DFT results

[PBE0-D3(BJ)/SMD//B3LYP-D4] Ti–O bond cleavage in Ti(OH)2F-OTi(OH)3 (a cluster model of TiO2) by HF2⁻ in aqueous solution, 3 additional explicit water molecules, 1 M etchant, pathway in which the metal first binds the incoming group (remark: this method missed its lab check; includes the metal's uptake of water; the metal may hold too few waters; forms with a further bridge, which can be much lower, were left out): Gibbs energy of the reactant complex relative to the separated reactants (25 °C) = 2.8 kJ/mol, Gibbs energy of the first transition state relative to the separated reactants (Ti-F forms, 25 °C) = 12.9 kJ/mol, Gibbs energy of the first intermediate relative to the separated reactants (with the bond whole and a new group other than water on the metal, 25 °C) = -31.9 kJ/mol, Gibbs energy of the second transition state relative to the separated reactants (Ti-F forms, 25 °C) = -16.6 kJ/mol, Gibbs energy of the second intermediate relative to the separated reactants (with the bond whole and a new group other than water on the metal, 25 °C) = -48.2 kJ/mol, Gibbs energy of the third transition state relative to the separated reactants (Ti-O breaks, 25 °C) = 6.1 kJ/mol
[ωB97M-V/C-PCM//B3LYP-D4] the aqueous cleavage of the Si-N bond of SiF3-NHBH2 (a cluster model of SiBN) by water (helped by H3PO4), 3 further explicit waters, etchant at 1 mol/L, associative path (remark: this method missed its lab check): Gibbs energy of the reactant complex relative to the separated reactants (25 °C) = 27.7 kJ/mol, Gibbs energy of the first intermediate relative to the separated reactants (adduct, 25 °C) = 27.9 kJ/mol, Gibbs energy of the second transition state relative to the separated reactants (H transfer, 25 °C) = 29.5 kJ/mol, Gibbs energy of the second intermediate relative to the separated reactants (adduct, 25 °C) = 20.9 kJ/mol, Gibbs energy of the third transition state relative to the separated reactants (H transfer, 25 °C) = 79.5 kJ/mol, Gibbs energy of the third intermediate relative to the separated reactants (adduct, 25 °C) = 30.9 kJ/mol